Task: estimate the rev-vdW-DF2 result for N2H4 adsorbed on the Rh(211) surface with 1.7 preadsorbed Cp ligands per nm² (1.78 nm² surface supercell) (remark: this method missed its lab check on clean surfaces; the search may have missed a lower arrangement of the layer; the clean surface's cell may differ in width).
Answer: adsorption energy difference from the bare surface (positive if weaker) 0.32 eV